formula & system & method & remark & result \\
\hline
reaction Ru(cyclo[CCHCHCHCH])(Cp)* → Ru(Cp)* + cyclo[CCHCHCHCH]* on Ru(0001) & - & harmonic transition-state theory on RPBE//rev-vdW-DF2 & - & log10 of the forward rate constant in s⁻¹ (200 °C) 5.4; log10 of the forward rate constant in s⁻¹ (300 °C) 6.7; log10 of the forward rate constant in s⁻¹ (400 °C) 7.7; log10 of the backward rate constant in s⁻¹ (300 °C, per site at unit coverages) 8.2 \\
surface step Si$_{2}$H$_{6}$* + Cl* ⟶ SiH$_{3}$SiH$_{2}$* + HCl* on Mo$_{3}$Si(110) terminated by Si & - & r²SCAN+rVV10//rev-vdW-DF2 & the same calculation in rev-vdW-DF2 missed its lab check; an adsorbate has partly split & activation barrier from the separately adsorbed reactants 0.46 eV \\
wz-Ga$_{0.75}$Sc$_{0.25}$N with a cation-site La concentration of 12.5% & zero stress, one Ga$_{30}$Sc$_{12}$La$_{6}$N$_{48}$ SQS supercell, best unconstrained minimum-energy path found for switching 48 f.u. & HSE06 on r²SCAN+rVV10 geometries & not checked against measurements & switching barrier 42.9 meV per formula unit \\
gaseous BCl(NMe3) & name: chloro(trimethylamine)boron & ωB97M-V without VV10//ωB97X-D3(BJ) & - & dipole moment 6.16 D \\